{"compound": "C15 HfW2", "space_group": "Fd-3m", "method": "TPSS", "average DOS within approximately ±0.2 eV of the Fermi level [states/eV per atom]": 0.407}
{"compound": "NiAs-type SnIr", "system": "(0001) in-plane biaxial strain of +1.6%", "method": "LDA", "average DOS within approximately ±0.2 eV of the Fermi level [states/eV per atom]": 0.463, "average vF [10⁵ m/s]": 6.820}
{"compound": "CsCl-type RuSi", "space_group": "Pm-3m", "method": "PBE", "remark": "doubtful", "average DOS within approximately ±0.2 eV of the Fermi level [states/eV per atom]": 0.130}
{"compound": "A15 IrV₃", "method": "PBEsol", "average DOS within approximately ±0.2 eV of the Fermi level [states/eV per atom]": 0.665, "modulus of rigidity (Hill average) [GPa]": 131.0, "Young's modulus (Voigt–Reuss–Hill average) [GPa]": 336.5, "elastic stiffness c11 [GPa]": 484.0, "elastic stiffness c12 [GPa]": 147.4, "elastic stiffness c44 [GPa]": 110.7}
{"compound": "YB₆", "space_group": "Pm3̄m", "system": "(001) plane strained biaxially by +4.5%, remaining dimensions unchanged", "method": "LAK", "average DOS within approximately ±0.2 eV of the Fermi level [states/eV per atom]": 0.130}
{"compound": "CsCl-type RuZr", "method": "PBEsol", "average DOS within approximately ±0.2 eV of the Fermi level [states/eV per atom]": 0.307, "average vF [10⁵ m/s]": 6.948, "modulus of rigidity (Hill average) [GPa]": 84.89, "Young's modulus (Voigt–Reuss–Hill average) [GPa]": 223.0, "elastic stiffness c11 [GPa]": 356.7, "elastic stiffness c12 [GPa]": 120.1}
{"compound": "rocksalt LaP", "space_group": "Fm3̄m", "system": "pressure: 4 GPa", "method": "LDA", "remark": "doubtful", "average DOS within approximately ±0.2 eV of the Fermi level [states/eV per atom]": 0.131}
{"compound": "Nb", "space_group": "Im-3m", "system": "-0.75% biaxial strain in the (001) plane", "method": "LDA", "average DOS within approximately ±0.2 eV of the Fermi level [states/eV per atom]": 1.456, "average vF [10⁵ m/s]": 5.807, "E(ε) − E(0) [meV/atom]": 1.243, "half-trace of the in-plane stress tensor (compression negative) [GPa]": -1.772}
{"compound": "In₃Lu", "space_group": "Pm3̄m", "method": "PBEsol", "average DOS within approximately ±0.2 eV of the Fermi level [states/eV per atom]": 0.421, "free-carrier plasma energy averaged over all directions [eV]": 6.647, "ρ × λ (directional average) [10⁻¹⁶ Ω m²]": 10.63}
{"compound": "Y2Si", "space_group": "R-3m", "method": "r2SCAN", "average DOS within approximately ±0.2 eV of the Fermi level [states/eV per atom]": 0.880, "average vF [10⁵ m/s]": 2.749, "free-carrier plasma energy averaged over all directions [eV]": 2.684, "free-carrier plasma energy in the ab plane [eV]": 2.583, "bare c-axis plasma frequency ωp,c [eV]": 2.874, "ρ × λ (directional average) [10⁻¹⁶ Ω m²]": 25.24}
{"compound": "IrS2", "space_group": "P42/mnm", "method": "PBEsol", "average DOS within approximately ±0.2 eV of the Fermi level [states/eV per atom]": 0.913}
{"compound": "tetragonal TiH₂", "system": "+1.12% shear deformation between [001] and [110]", "method": "r2SCAN", "average DOS within approximately ±0.2 eV of the Fermi level [states/eV per atom]": 0.321, "average vF [10⁵ m/s]": 2.835, "free-carrier plasma energy averaged over all directions [eV]": 3.200, "ρ × λ (directional average) [10⁻¹⁶ Ω m²]": 16.65, "E(ε) − E(0) [meV/atom]": 0.046, "tangential stress [GPa]": 0.185}
{"compound": "Zn₂SnO₃", "space_group": "I4/mmm", "method": "PBEsol", "average DOS within approximately ±0.2 eV of the Fermi level [states/eV per atom]": 0.129}
{"compound": "Ni3Sn", "space_group": "P63/mmc", "method": "r2SCAN", "remark": "doubtful", "average DOS within approximately ±0.2 eV of the Fermi level [states/eV per atom]": 0.578}
{"compound": "rhombohedral Sb", "system": "(0001) in-plane biaxial strain of +1%", "method": "r2SCAN", "remark": "doubtful", "average DOS within approximately ±0.2 eV of the Fermi level [states/eV per atom]": 0.076}
{"compound": "epsilon-HfH₂", "space_group": "I4/mmm", "method": "PBEsol", "average DOS within approximately ±0.2 eV of the Fermi level [states/eV per atom]": 0.168, "modulus of rigidity (Hill average) [GPa]": 35.34, "Young's modulus (Voigt–Reuss–Hill average) [GPa]": 98.54, "elastic stiffness c11 [GPa]": 259.9, "elastic stiffness c12 [GPa]": 107.2, "elastic stiffness c13 [GPa]": 123.1}
{"compound": "L12 SnPt₃", "method": "PBEsol", "average DOS within approximately ±0.2 eV of the Fermi level [states/eV per atom]": 0.296, "average vF [10⁵ m/s]": 3.161, "free-carrier plasma energy averaged over all directions [eV]": 2.358, "ρ × λ (directional average) [10⁻¹⁶ Ω m²]": 30.51}
{"compound": "Mo₂TaTi", "space_group": "P4mm", "method": "LDA (VWN)", "average DOS within approximately ±0.2 eV of the Fermi level [states/eV per atom]": 1.001, "average vF [10⁵ m/s]": 4.578}
{"compound": "rocksalt TiN", "space_group": "Fm3̄m", "system": "uniaxially strained by +2% along [111], zero transverse strain", "method": "RPBE", "average DOS within approximately ±0.2 eV of the Fermi level [states/eV per atom]": 0.458, "average vF [10⁵ m/s]": 6.561, "free-carrier plasma energy averaged over all directions [eV]": 7.345, "free-carrier plasma energy in the ab plane [eV]": 7.412, "bare c-axis plasma frequency ωp,c [eV]": 7.208, "ρ × λ (directional average) [10⁻¹⁶ Ω m²]": 6.231, "expt.": "unstrained TiN (Fm-3m): plasma energy 7 eV"}
{"compound": "V2TaNbC4", "space_group": "P4/mmm", "method": "r2SCAN", "average DOS within approximately ±0.2 eV of the Fermi level [states/eV per atom]": 0.494, "modulus of rigidity (Hill average) [GPa]": 216.8, "Young's modulus (Voigt–Reuss–Hill average) [GPa]": 528.9, "elastic stiffness c11 [GPa]": 602.8, "elastic stiffness c12 [GPa]": 202.1, "elastic stiffness c13 [GPa]": 138.0}
{"compound": "fluorite-type Ga₂Pt", "space_group": "Fm3̄m", "method": "LDA", "average DOS within approximately ±0.2 eV of the Fermi level [states/eV per atom]": 0.394, "average vF [10⁵ m/s]": 10.18}
{"compound": "Zn₂SrAs₂", "space_group": "P3̄m1", "system": "using the SrZn₂Sb₂ cell parameters", "method": "PBE", "remark": "doubtful", "average DOS within approximately ±0.2 eV of the Fermi level [states/eV per atom]": 0.040}
{"compound": "rocksalt ScN", "system": "(001) in-plane biaxial strain of +1.5%", "method": "PW91", "average DOS within approximately ±0.2 eV of the Fermi level [states/eV per atom]": 0.020, "E(ε) − E(0) [meV/atom]": 6.370, "half-trace of the in-plane stress tensor (compression negative) [GPa]": 5.972}
{"compound": "hcp Sc", "space_group": "P63/mmc", "method": "LDA", "average DOS within approximately ±0.2 eV of the Fermi level [states/eV per atom]": 1.839, "average vF [10⁵ m/s]": 2.585}